First-principles data

rev-vdW-DF2 predicts that Al(N(CH3)3) adsorbed on Mo(110) has a net charge of the adsorbed species by Bader analysis of 0.82 e, a Δφ on adsorption at 1.12 nm² per adsorbate of -1.76 eV and a highest harmonic wavenumber of the adsorbate of 3039 cm^-1.

DFT-r2SCAN predicts that ruthenium monoaluminide (RuAl) (space group Pm-3m) (biaxial tension, εxx = εyy, σzz = 0, z ⊥ (110)) (remark: run without spin, though a magnetic state lies lower at the highest stress) has a frequency of the softest non-translational phonon mode in a small supercell under 6% biaxial strain (negative values denote imaginary modes) of 1.71 THz.

LAK on r²SCAN geometries predicts that a Ga atom (bonded to 4 O at 1.81 to 1.89 Å) in a-InGaZnO (In:Ga:Zn = 1:1:2) (defect-free, melt-quenched sample 5) (remark: such values missed their lab check; a learned potential made the glass) has a gallium-71 quadrupolar coupling C_Q of -11.6 MHz.

DFT-PBEsol predicts that F at the coincidence interface of Rh(111) with N-terminated WC-type TaN(0001) (one solute atom per 1.00 nm², matched at 16:13 surface cells, rotated by 13.9°, TaN strained by 1.5% and 1.5%) (remark: not checked against measurements; an idealized interface, with no sites tried inside the TaN) has a segregation energy at the most stable site, relative to a substitutional site in bulk Rh (negative = favorable segregation) of -1.83 eV.

DFT-HSE06 gives an In-on-Zn antisite defect in indium gallium zinc oxide (InGaZnO4) (space group P2/m) (cation-ordered phase, lowest-total-energy configuration at each defect charge) (remark: not checked against measurements) a formation enthalpy change ΔHf of the defect (q = +1, EF = E_VBM) at -1.5% hydrostatic volumetric strain of 144 meV, a formation enthalpy change ΔHf of the defect (q = +1, EF = E_VBM) at +1.5% hydrostatic volumetric strain of -138 meV, an E_form(ε_biax = -2%) − E_form(ε_biax = 0), (001) plane, q = +1, EF = EV of -29 meV, an E_form(ε_biax = +2%) − E_form(ε_biax = 0), (001) plane, q = +1, EF = EV of 42 meV, a ΔEf (q = +1, EF = E_VBM) at -1% strain under uniaxial stress along [100] of 8 meV and a ΔEf (q = +1, EF = E_VBM) at +1% strain under uniaxial stress along [100] of -8 meV.

r²SCAN+rVV10 gives an isolated slab with 7 metal-atom layers built from bulk Fm-3m HfO2 in the (110) orientation (unpassivated, symmetry enforced) (remark: not checked against measurements; keeps its phase only while its symmetry is held) a vertical distance from cation layer 1 to cation layer 2, counted from the surface and averaged over the upper and lower faces of 1.394 angstrom, a vertical distance from cation layer 2 to cation layer 3, counted from the surface and averaged over the upper and lower faces of 2.008 angstrom and a vertical distance from cation layer 3 to cation layer 4, counted from the surface and averaged over the upper and lower faces of 1.728 angstrom.

DFT-HSE06 predicts that a pair made of a N vacancy and Si-site Ge in β-trisilicon tetranitride (charge 0, spin 1/2, on the N site with 3 Si at a mean 1.73 Å, about Cs symmetry, nucleus: N with 3 Si at 1.73 to 1.75 Å, 3.69 Å from the atom with the most spin, mean of 2 alike) has an integrated p spin density inside the atomic PAW sphere of 0.009 electrons.

DFT-HSE06 gives an Al atom (bonded to 5 O at 1.79 to 1.97 Å; 1.4 Å into the amorphous Al2O3 from the interface) in a stack of Ga-terminated GaSb(001)/Al2O3 heterostructure (remark: one small model of the interface) a ground-state Al partial charge from intrinsic atomic orbitals of 1.29 e.

B3LYP-D4/C-PCM predicts that the second intermediate in the aqueous cleavage of the Sn-O bond of Sn(OH)3-OSn(OH)3 (a cluster model of SnO2) by H2O2 (keeping its O-O bond) (3 further explicit waters, etchant at 1 mol/L, a path on which the metal first binds the new group; at this point: with the bond whole and a new group other than water on the metal) has a Sn(central)–O(leaving) bond length of 2.121 angstrom.

r²SCAN+rVV10 predicts that the reaction O-H* + SiH2I2 → O-SiHI2* + H2 on amorphous SiO2 film surface with an areal OH density of 4.1/nm² (1.45 nm² periodic slab model) (remark: not checked against measurements; one patch of a glass that a learned potential made; the slab has a lower form) has a ΔE, separated reactants → adsorbed products of -1.06 eV, a net reaction energy with reactants and products at infinite separation of -1.03 eV and an E_des of the gaseous product of 0.04 eV.

detailed balance with unit sticking on rev-vdW-DF2 gives SiO adsorbed on the Al/Co-terminated CoAl(110) surface (remark: this method missed its lab check on binding energies) a desorption rate constant at 200 °C, log10(k/s⁻¹) of -12.5, a desorption rate constant at 300 °C, log10(k/s⁻¹) of -7.5 and a desorption rate constant at 400 °C, log10(k/s⁻¹) of -4.0.

HSE06-D3(BJ)//r²SCAN+rVV10 gives the etch step (*Si)3SiCl + MeOH(g) → (*Si)3Si(OCH3) + HCl(g) (MeOH replacing Cl) on slab of Si(111) whose top-layer atoms are each capped with one Cl (lateral cell size: 1.15 nm²) (remark: its k-points omit Γ, so the gap may be too wide) a calculated E_gap (thin slab, incl. surface states, before reaction) of 1.76 eV, a position of the slab's highest filled level prior to reaction, with the vacuum level set to zero of -6.33 eV, a pre-reaction lowest unoccupied energy level of the slab with respect to vacuum of -4.57 eV, a calculated transition-state bandgap of the thin slab with surface states of 1.77 eV, a calculated E_LUMO − E_HOMO of the reacted thin slab (surface states counted, any gas product removed) of 1.76 eV and a vacuum-referenced energy of the slab's highest occupied state after reaction and desorption of any volatile product of -6.08 eV.

DD-PBE0 on HSE06 geometries predicts that B on Ge's site next to a vacancy of Si in zinc-blende SiGe (space group F-43m) (an ordered alloy, charge 0, spin 1/2, about Cs symmetry, nucleus: Ge with 4 Si at 2.40 to 2.41 Å, 3.95 Å from the atom with the most spin, mean of 2 alike) (remark: the isotropic part lacks core polarization) has an a_iso(⁷³Ge) of -10.4 MHz and a b(⁷³Ge) (hyperfine tensor with A∥ = a + 2b) of -2.00 MHz.

r²SCAN on HSE06 geometries predicts that a pair made of an interstitial H atom and an As vacancy in zinc-blende gallium(III) arsenide (space group F-43m) (charge +1, spin 1/2, about Cs symmetry, nucleus: Ga with 3 As at 2.46 to 2.48 Å and 1 H at 2.79 Å, with the most spin) (remark: this charge is never the stable one; the isotropic part lacks core polarization; in a test radical the isotropic part was over 25% off the all-electron value) has an isotropic hyperfine parameter a(⁶⁹Ga) of 1547 MHz and a dipolar hyperfine coupling T(⁶⁹Ga) (A∥ = A_iso + 2T) of 72.1 MHz.

r²SCAN with HSE06 band edges predicts that O-site Cl in tetragonal barium titanium oxide (space group P4mm) (Wyckoff 1b site, 2-fold coordinated by Ti, mean neighbour distance 2.05 Å) (remark: the perfect host is probably unstable at 0 K; a further charge may be stable; this method missed its lab check) has a highest stable charge q of 1 e and a lowest stable charge state of 0.00 e.

ωB97M-V without VV10//ωB97X-D3(BJ) gives gaseous InH3(AsH3) (name: (arsine)trihydridoindium) (remark: not checked against measurements) a mean static electronic polarizability volume α′ of 11.7 Å3.